Simulation summary

Crystal, Space group, Method, Result
Y₂MgFe₂, Cmmm, DFT (r2SCAN), μ_0M_s 0.42 T; DOS spin polarization at EF -29 %
ZnCoF₆, P3̄1c, hybrid DFT (HSE06), largest magnitude of the magnetisation integrated over one Co-centred atomic sphere 0.93 μB
Ag₂CrF₆, P1̄, r2SCAN+U, rigidity modulus 9.5 GPa; Young's modulus 26.4 GPa; Poisson ratio 0.39; ρ 5.23 g/cm3; bulk modulus (K) 32.6 GPa; elastic anisotropy index Aᵁ 16
La₂Cu₃ZnSn₄, P4̄m2, DFT (r2SCAN), V/N 21.8 Å³ per atom
La₃RuGe, Pm, DFT (r2SCAN), density of states at the Fermi energy 0.63 per eV per atom
Y2MnCrO6, P21/c, r2SCAN+U, electron effective mass 8.00 m_e
Y6SeS5, C2/m, DFT (r2SCAN), formation enthalpy -2.22 eV atom⁻¹
Zr3Ni4As4, I-42m, DFT (r2SCAN), electron effective mass 0.78 m_e
La₁₂Co₆Au, Im3̄, DFT (r2SCAN), density of states at the Fermi energy 0.89 per eV per atom
Y₃RhPt₂Sn₃, P6̄2m, DFT (r2SCAN), Y 4d contribution to N(EF) in states per eV per Y atom 0.47; Rh 4d contribution to N(EF) in states per eV per Rh atom 0.20; Pt 5d contribution to N(EF) in states per eV per Pt atom 0.15; Sn 5s contribution to N(EF) in states per eV per Sn atom 0.012; Sn 5p contribution to N(EF) in states per eV per Sn atom 0.34
V6FeAl, Pm-3, DFT (r2SCAN), shortest V–V bond length 2.29 Å; shortest V–Fe distance 2.62 Å; shortest V–Al distance 2.65 Å
URhGe₂, Immm, DFT (r2SCAN), mean Bader effective charge QB of U 1.56 e; mean Bader effective charge QB of Rh -0.95 e; mean Bader effective charge QB of Ge -0.30 e
Co₂Ta₂O₇, C2/m, r2SCAN+U, electron effective mass 2.70 m_e
Ba₃In₂Sn₉, Immm, DFT (r2SCAN), electron occupation of the 5s subshell per tin atom 1.6; EF-referenced center of mass of the occupied Sn 5s partial DOS -7.01 eV; electron occupation of the 5p subshell per tin atom 2.7; EF-referenced center of mass of the occupied Sn 5p partial DOS -2.88 eV
Rb2Li3AlO4, Ibam, DFT (r2SCAN), V/N 13.2 Å³ per atom
ScRu₄ZnGa₂, P4/mmm, DFT (r2SCAN), formation enthalpy -0.33 eV atom⁻¹